Q: What does RPBE//rev-vdW-DF2 give for the reaction RuCp2* + O* → Ru(Cp)* + cyclo[CH(O)CHCHCHCH]* on Ru(0001) precovered with 5.0 O per nm² (slab area 1.59 × 10⁻¹⁴ cm² per cell) (remark: a lower path, on which other bonds change too, may exist; the barrier may be too low, as DFT didn't follow the whole path; only an estimate, as no saddle converged)?
A: The activation barrier with respect to the separately adsorbed reactants is 2.22 eV.